Calculated properties

Crystal; System; Method; Total magnetic moment per cell [μ_B]; Maximum spin magnetic moment on a single atom [μ_B]
B3 AlSb; niobium replacing aluminum, sublattice concentration 1/16; GGA-PBEsol; 1.999; 1.264